DFT results

Experiment gives MgCO3 (R-3c) a shear modulus of 68 GPa (magnesite) and a Young's modulus of 169.7 GPa (magnesite). calcite-type MgCO$_3$ was studied in r2SCAN+rVV10, where its rigidity modulus equals 74 GPa and its modulus of elasticity equals 185 GPa. Al2 Ni4 Ti3 (P-3m1) was studied in r2SCAN meta-GGA, where its rigidity modulus equals 57 GPa and its modulus of elasticity equals 154 GPa. Cl3 Ge1 I1 (P2$_1$/m) was studied in r2SCAN+rVV10, where its rigidity modulus equals 3 GPa and its modulus of elasticity equals 7 GPa. Within r2SCAN+U, Ba3 Fe10 O20 Sn1 (C2/m) is found to have a rigidity modulus of 40 GPa and a modulus of elasticity of 107 GPa. Al3 Cu2 Pr3 (Cmcm) was studied in r2SCAN meta-GGA, where its rigidity modulus equals 29 GPa and its modulus of elasticity equals 75 GPa. Within r2SCAN meta-GGA, In1 Pd5 Se1 (P4/mmm) is found to have a rigidity modulus of 41 GPa and a modulus of elasticity of 111 GPa. Within r2SCAN meta-GGA, Ni31Ga (I4/mmm) is found to have a rigidity modulus of 103 GPa and a modulus of elasticity of 265 GPa. Au2 Ca1 P4 (Fddd) was studied in r2SCAN meta-GGA, where its rigidity modulus equals 14 GPa and its modulus of elasticity equals 40 GPa. As4 Hg1 Mg1 Si2 (I-4) was studied in r2SCAN+rVV10, where its rigidity modulus equals 33 GPa and its modulus of elasticity equals 86 GPa. Within r2SCAN+rVV10, Al1 Cd1 Sb1 Te1 (R3m) is found to have a rigidity modulus of 12 GPa and a modulus of elasticity of 34 GPa. Within r2SCAN meta-GGA, Pb3O4 (Pbam) is found to have a rigidity modulus of 24 GPa and a modulus of elasticity of 61 GPa. Within DFT (PBEsol), C5 Nb5 Ti1 (Cm) is found to have a rigidity modulus of 177 GPa and a modulus of elasticity of 432 GPa.